Calculated properties

ordered In0.25Ga0.25Al0.5P0.5Sb0.5 in P2, monoclinic, (001) in-plane biaxial strain of +2.4%, no out-of-plane cell relaxation by DFT-HSE06 (remark: without LO-TO splitting) -> highest-frequency Γ mode without LO–TO splitting 357 cm-1